Within EAM (force field), MoCo4Pt (F-43m) (+2% biaxial strain in the (001) plane) is found to have a strain energy Es of 7.363 meV/atom and an average in-plane stress (tensile positive) of 4.543 GPa.